Simulation summary

Boltzmann equation in r2SCAN+rVV10 run on BiSb₃Te₃ [R3̄m] (remark: without scattering by electrons; metallic, and in good metals electrons carry most of the heat; the lattice part leaves out scattering by electrons, so may be too high) finished: direction-averaged lattice contribution to the thermal conductivity at 300 K from Boltzmann transport theory at the r2SCAN level = 1.50 W/m·K
r2SCAN+rVV10 run on Ba2CuO3 [Immm] finished: crystal density = 6.37 g/cm3, E_hull (compound itself excluded from the hull) = -36 meV per atom, E_coh per atom = 5.11 eV/atom
PBE0 run on KZrSnF₇ [Pnma] finished: calculated direct gap Eg^dir = 6.71 eV, calculated Eg (with SOC) = 6.45 eV, crystal density = 3.65 g/cm3, E_hull (compound itself excluded from the hull) = 25 meV per atom
G0W0@r2SCAN run on Y4PtIn [F-43m] finished: G0W0 electron lifetime at 2 eV = 3.75 fs, single-shot GW inelastic MFP of excited electrons at 2 eV = 0.4 nm, single-shot GW inelastic MFP of excited electrons at 5 eV = 0.1 nm, hot-hole lifetime at 2 eV (G0W0) = 2.6 fs, G0W0 hole inelastic mean free path at 2 eV = 0.5 nm